Computed values

[r²SCAN-D4//ωB97X-D3(BJ)] gaseous Ru(CO)4(PH3), name: tetracarbonyl(phosphine)ruthenium (remark: not checked against measurements): IE_v = 8.00 eV, adiabatic IE = 7.19 eV
[B2GP-PLYP-D3(BJ)//ωB97X-D3(BJ)] capture of a free electron by vapor-phase CoO(OH)₂ with dissociation to CoO(OH)⁻ + OH (remark: not checked against measurements): thermochemical threshold at 0 K = -0.82 eV
[harmonic transition-state theory on RPBE//rev-vdW-DF2] Al(N(CH₃)₂)Cl* → Al(N(CH₃)₂)* + Cl* on the Al/Ni-terminated NiAl(110) surface: log10 kf(200 °C) in s⁻¹ = 5.3, log10 kf(300 °C) in s⁻¹ = 6.8, log10 kf(400 °C) in s⁻¹ = 7.9, log10 of the reverse rate constant in s⁻¹ at 300 °C, per site at unit coverages = 12.4
[HSE06 on r²SCAN+rVV10 geometries] Si-doped tetragonal HfO₂ (P42/nmc) with 6.25% of the cation sites substituted, stress-free, one quasi-random Hf30Si2O64 cell (remark: the same calculation in r2SCAN+rVV10 missed its lab check; the tetragonal cell is distorted, and is tetragonal only on average): energy relative to the polar o-phase (Pca2_1) = -14.2 meV per formula unit
[DD-PBE0 on HSE06 geometries] c-indium(III) oxide, v_In center, charge +2, spin 3/2, on the In site with 6 O at a mean 2.19 Å, about C2 symmetry, nucleus: In with 6 O at 2.15 to 2.24 Å, 4.79 Å from the atom with the most spin (remark: a lower, rearranged state exists; the state is in doubt; the ground state is unsure; the isotropic part lacks core polarization): ¹¹⁵In isotropic hyperfine constant = -5.53 MHz, anisotropic ¹¹⁵In hyperfine interaction constant b (A∥ = a + 2b) = -0.14 MHz
[PBEsol on r²SCAN+rVV10 geometries] scandium replacing aluminum paired with a vacancy of nitrogen at the 180-degree domain wall on (213̄0) in wurtzite AlN, an IDB* with a kink every 2½ cells, whose step moves those kinks, charge +1, defect at (0.333, 0.667, 0) and (0.333, 0.667, -0.5) of the non-polar parent's cell, one defect per 82 Å² of wall (remark: not checked against measurements; uncorrected for its images' field, which can attract the wall): barrier to the wall stepping through the defect in the more favorable direction = 0.514 eV, activation energy for the domain wall to step through the defect (harder direction) = 0.543 eV, overall DW propagation barrier across the defect site (easier direction) = 1.263 eV, highest overall energy barrier for domain-wall motion past the defect in the harder direction = 1.402 eV
[r²SCAN+rVV10 with HSE06 band edges] tungstenite (tungsten disulfide) (P6₃/mmc, No. 194), Nb_W center, with the pure elements as reservoirs (remark: not checked against measurements): defect formation enthalpy with the Fermi energy at midgap = -1.52 eV, q minimizing the formation energy E_f(q) at EF = Eg/2 above the VBM = -1 e
[RPBE] silicon (Fd3̄m, No. 227), ordered Sn-for-Si substitution (1 per 32 Si sites), neutral Si31Sn cell of symmetry I-43m, in shear on (111) along [11-2], other stresses relaxed: τ_true at shear strain γ = 21% = 6.83 GPa, τ_true at shear strain γ = 24.5% = 7.11 GPa, τ_true at shear strain γ = 28% = 7.28 GPa, τ_true at shear strain γ = 31.5% = 7.26 GPa, τ_true at shear strain γ = 35% = 6.92 GPa
[HSE06 on r²SCAN geometries] a-Ga-Zn-O (cation ratio Ga:Zn = 1:2), hydroxyl's O at interstitial H (charge +1) (remark: such values missed their lab check; a learned potential made the glass; most sites include a lasting rearrangement of the glass): ¹⁷O C_Q magnitude (mean of 8 sites) = 5.92 MHz, lowest absolute value of C_Q(¹⁷O) across 8 sites = 4.64 MHz, maximum magnitude of the ¹⁷O quadrupolar coupling constant C_Q over 8 sites = 6.75 MHz, 1σ spread in the magnitude of C_Q(¹⁷O) across 8 sites = 0.75 MHz
[PBEsol on r²SCAN+rVV10 geometries] polar o-phase (Pca21) HfO₂ (101) film with 12 layers of metal ions and vacuum on both sides, polar axis c, with 3 H2O taken up on each face and 1 × (H⁺ taken off on the positive face and H⁺ added on the negative face) per 36 Å² cell (remark: not checked against measurements; some molecules are loosely bound and turn easily; sensitive to the arrangement of H): vacuum level offset ΔE_vac (positive polar face minus negative polar face) = 1.04 eV
[r²SCAN on HSE06 geometries] 4H-SiC (P63mc), interstitial O next to interstitial O, 4H polytype, charge -1, spin 1/2, about C1 symmetry, nucleus: Si with 1 O at 1.81 Å and 4 C at 1.90 to 2.00 Å, 2.0 Å from the atom with the most spin (remark: this charge is never the stable one; the isotropic part lacks core polarization): isotropic part of the ²⁹Si hyperfine tensor = 8.30 MHz, ²⁹Si anisotropic hyperfine parameter b (with A∥ = a + 2b) = -2.34 MHz
[r²SCAN] amorphous In-Ga-Zn oxide (In:Ga:Zn = 2:1:2), O atom (of a hydroxyl; neighbours In at 2.16 Å (which has 6 O), In at 2.31 Å (6 O); H at 0.969 Å; 0.97 Å from the defect) at interstitial H (charge +1; as a hydroxyl; nearest metals In at 2.6 Å, In at 2.7 Å, Zn at 2.7 Å, Zn at 2.8 Å and Zn at 3.0 Å) (remark: such values missed their lab check; a learned potential made the glass): nuclear quadrupole coupling constant C_Q of ¹⁷O = -6.64 MHz, EFG asymmetry parameter η = 0.18